Computed values

Formula & Case & Theory & Result \\
\hline
fourth transition state in the aqueous oxidation of the Ge-Si bond of Ge(OH)3-SiH3 (a cluster model of SiGe) by H2O2 with F⁻ & 3 further explicit waters, etchant at 1 mol/L, its parts already together, multistep oxidation; at this point: Si-F breaks & B3LYP-D4/C-PCM & Ge-Si distance (bond to the leaving group) 5.205 Å; magnitude of the imaginary frequency 123 cm-1 \\
intermediate in the aqueous oxidation of Ge(SiH$_3$)$_2$(OH)-SiH$_3$ (a cluster model of SiGe) by ClO⁻ at the Ge-Si bond & 3 further explicit waters, etchant at 1 mol/L, multistep oxidation; at this point: with the bond whole & B3LYP-D4/C-PCM & Ge-Si distance (bond to the leaving group) 2.427 Å \\
the second intermediate in the aqueous cleavage of the Ge-Si bond of Ge(OH)2-Si on an edge of a ten-atom cage cut from silicon and capped with H, as on a (100) face, with Si elsewhere (a cluster model of SiGe) by HF2⁻ & 3 further explicit waters, etchant at 1 mol/L, associative path; at this point: with the bond broken and a new group on the center & B3LYP-D4/C-PCM & Ge-Si distance (bond to the leaving group) 4.020 Å; Ge-F distance (new bond) 1.796 Å; angle between the new bond and the bond to the leaving group 148 degrees \\
transition state in the aqueous cleavage of the Ge-Si bond of Ge(SiH3)3-SiH3 (a cluster model of SiGe) by HF2⁻ with NH4⁺ & 3 further explicit waters, etchant at 1 mol/L, its parts already together, direct path with no adduct; at this point: Ge-F forms, Si-F forms, Ge-Si breaks and H transfer & B3LYP-D4/C-PCM & Ge-Si distance (bond to the leaving group) 3.276 Å; magnitude of the imaginary frequency 423 cm-1; Ge-F distance (forming bond) 1.943 Å; angle between the forming bond and the bond to the leaving group 174 degrees \\